Crystal & Space group & Method & Atomic volume [Å³/atom] \\
\hline
IrNi3Si4 & Pm & DFT (r2SCAN) & 12.6 \\